DFT results

monoclinic Sc6AlGaSi4 (C2/m, #12), +1.6% biaxial strain in the (001) plane | DFT (r2SCAN) | frequency of the lowest Γ-point optical mode (negative values denote imaginary frequencies): 81.12 cm⁻¹
hexagonal close-packed nickel, +4.5% shear strain between [1-100] and [11-20] | HSE12 | frequency of the lowest Γ-point optical mode (negative values denote imaginary frequencies): 117.1 cm⁻¹
orthorhombic Ir2PdZn3 (Cmmm, #65) | SevenNet-0 (machine-learned potential) | frequency of the lowest Γ-point optical mode (negative values denote imaginary frequencies): 38.46 cm⁻¹
tetragonal VGeBi (I4mm, #107) | DFT (LDA) | frequency of the lowest Γ-point optical mode (negative values denote imaginary frequencies): 71.32 cm⁻¹